Crystal	Symmetry	Method	O c-axis RMS displacement at 298 K [Å]	u_rms of O perpendicular to c at 298 K [Å]	S c-axis RMS displacement at 298 K [Å]	u_rms of S perpendicular to c at 298 K [Å]
Cu2YLaO2S2	P4mm	r2SCAN	0.093	0.075	0.093	0.098